Ag3Cu2 (R-3m, No. 166); PET-OMat-S (machine-learned potential); atomic volume: 15.6 Å³/atom
Zn3S2Te (Imm2, No. 44); PBEsol; atomic volume: 21.8 Å³/atom
Fe2Cu4AlIn7 (C2, No. 5); r²SCAN; atomic volume: 17.9 Å³/atom
RbAgO2 (C2/c, No. 15); r2SCAN+D3(BJ); atomic volume: 21.4 Å³/atom